crystal	space group	case	theory	remark	result
GdAg3Br6	#5	(10-1) slab	the study of adsorption in HSE06 (starting from r2SCAN+rVV10's structures)	-	HSE06 adsorption energy of CO -0.305 eV
Li2Mg6Al	#12	-	r2SCAN	-	calculated VBM–CBM gap 0.00 eV
MnNi7	Fm-3m	(331) surface	r2SCAN	-	E_surf 2.38 J m⁻²
Al7CrTa16O48	#69	-	r2SCAN	-	ΔEf -3.04 eV/atom
PrMgGe	#139	-	r2SCAN	-	V/N 24.5 Å3/atom
CdAlAsSe	#29	-	r2SCAN, without spin-orbit coupling, averaged at 300 K, over all directions	-	direction-averaged hole mass 0.72 mₑ
Ba4In6O13	#45	-	r2SCAN+rVV10	-	K0 119 GPa
Ti4Rh4SnSb3	#215	-	RPBE	-	OH adsorption energy (RPBE) -0.81 eV
Mn2Fe3Ga3	#8	-	r2SCAN	-	shear modulus μ 50 GPa; Young's modulus 133 GPa
BaNi4O8	#166	-	a learned potential, on slabs that it relaxed and DFT didn't	-	weighted surface energy ⟨γ⟩ from the Wulff construction (slabs optimised with an ML potential, not with DFT) 0.88 J m⁻²; surface area share of the dominant form in the equilibrium morphology (slabs relaxed by ML potential, not DFT) 58 %; equilibrium crystal shape (ECS) flatness (slabs relaxed by ML potential, not DFT) 1.15; Wulff shape elongation (MLIP-relaxed slabs, no DFT relaxation) 1; sphericity of the equilibrium crystal shape from slabs relaxed with a machine-learning potential rather than DFT 0.90
Cr3AlC2	P-6m2	-	r2SCAN	-	K0 150 GPa
YMn2Si2	#139	(104) slab	r2SCAN	-	E_surf 1.68 J m⁻²
KTeS3	#2	-	r2SCAN	-	magnetic moment per atom 0.00 μ_B/atom
Ti2AsTe2	R-3m	(0001) surface	r2SCAN+D4	-	work function φ 4.99 eV
Ca7InNb8F48	#2	-	r2SCAN	-	ΔEf -3.54 eV/atom
Sc10Ge3Sb3	#38	-	r2SCAN+rVV10	-	crystallographic density Dx 5.03 g cm⁻³; decomposition energy (negative if stable) 22 meV per atom; cohesive energy 4.87 eV/atom; electronic density of states at the Fermi level N(EF) 0.69 per eV per atom
CdIn4Sb4Se	#160	(11-20) slab	r2SCAN+rVV10	-	E_surf 0.52 J m⁻²
ordered Mg0.25Cd0.5Zn0.25Te	#82	-	rev-vdW-DF2	-	ΔEf -0.51 eV/atom
Cu8Ga7WO16	#1	-	r2SCAN	the magnetic order is undecided	magnetic moment per atom 0.07 μ_B/atom
DyAg2In	#225	neutral vacancy on the In sublattice	PBEsol	4f moments left out	vacancy-induced change in total magnetic moment 0.00 μB
MgZn2Te3	#9	-	r2SCAN+rVV10	-	shear modulus μ 20 GPa; Young's modulus 52 GPa
Ta4NiAl	#125	(221) slab, spin-restricted	r2SCAN	-	E_surf 2.75 J m⁻²
Cu4TiSe4	#121	-	r2SCAN+rVV10	-	ΔEf -0.56 eV/atom
SrCoO3 (strontium cobaltite)	#12	u: 10.1, double counting: fixed, kelvin: 600	r2SCAN+DMFT at 600 K with U = 10.1 eV and a fixed double counting	-	relative DMFT spectral weight of the magnetic ions at the poorer gap edge (taken as 0 for no gap or a gap set by a wide band) 0.00 %